Computed values

## PbCaTi<sub>2</sub>O<sub>6</sub> (I-42m)
SevenNet-0 (machine-learned potential) results
formation energy: -2.74 eV/atom

## GaHg2K (F-43m)
WC results
formation energy: -0.02 eV/atom

## EuLaAu7 (R-3m)
PBE+U results
formation energy: -0.51 eV/atom

## Hf<sub>3</sub>ScN<sub>4</sub> (Pm-3m)
PET-OMat-S (machine-learned potential) results
formation energy: -1.90 eV/atom

## TiHfSi (P6<sub>3</sub>/mmc)
PET-MAD-S 1.6 (machine-learned potential) results
formation energy: -0.55 eV/atom

## NbPtS<sub>2</sub>Se<sub>2</sub> (P2/m)
PET-OMat-S (machine-learned potential) results
remark: doubtful: it includes the strain energy of another functional's geometry
formation energy: -0.49 eV/atom

## In<sub>3</sub>Ga<sub>5</sub>TeSe<sub>7</sub> (Cm)
PBE+D3 results
remark: doubtful: it includes the strain energy of another functional's geometry
formation energy: -0.54 eV/atom

## CsLuAg8Sb4 (C2/m)
DFT-PBE results
formation energy: -0.11 eV/atom

## Mo<sub>4</sub>SSe<sub>4</sub>Te<sub>3</sub> (P3m1)
PET-OMat-S+D3(BJ) (machine-learned potential) results
formation energy: -0.54 eV/atom

## MoNbAl<sub>6</sub> (C2/m)
DFT (LDA) results
formation energy: -0.35 eV/atom

## TiZrCN (R3m)
SevenNet-0 (machine-learned potential) results
formation energy: -1.31 eV/atom

## NdAlGe (I41md)
PET-OMat-S (machine-learned potential) results
formation energy: -0.68 eV/atom

## Cs2BaPbI6 (P4/mmm)
DFT-PBE results
formation energy: -1.46 eV/atom

## NbMoSSe3 (P3m1)
DFT (LDA) results
remark: doubtful: it includes the strain energy of another functional's geometry
formation energy: -0.87 eV/atom

## Au<sub>4</sub>PbSiP<sub>4</sub> (Amm2)
PET-OMat-S (machine-learned potential) results
formation energy: -0.03 eV/atom

## Sn<sub>2</sub>GeSeTe<sub>2</sub> (P-3m1)
PET-OMat-S (machine-learned potential) results
formation energy: -0.27 eV/atom

## InAgO (Cmme)
DFT-PBE results
formation energy: -0.32 eV/atom

## CsRbAgInF<sub>6</sub> (F-43m)
DFT-PBE results
remark: doubtful: it includes the strain energy of another functional's geometry
formation energy: -2.34 eV/atom

## A-site-ordered perovskite CaMn<sub>3</sub>V<sub>4</sub>O<sub>12</sub>
PW91 results
remark: doubtful: it includes the strain energy of another functional's geometry
formation energy: -2.19 eV/atom

## AgPbN (P6<sub>3</sub>mc)
DFT-PBE results
formation energy: 0.75 eV/atom

## NbRu (Cmmm)
PET-OMat-S (machine-learned potential) results
formation energy: -0.05 eV/atom

## Ta<sub>2</sub>WSi<sub>6</sub> (C222)
DFT (LDA) results
remark: doubtful: it includes the strain energy of another functional's geometry
formation energy: -0.48 eV/atom

## ScIn<sub>2</sub>GaO<sub>6</sub> (R3)
TPSS results
remark: doubtful: it includes the strain energy of another functional's geometry
formation energy: -2.16 eV/atom

## La<sub>2</sub>Sc<sub>2</sub>InGa<sub>2</sub>N<sub>7</sub> (Imm2)
DFT-PBEsol results
formation energy: -0.84 eV/atom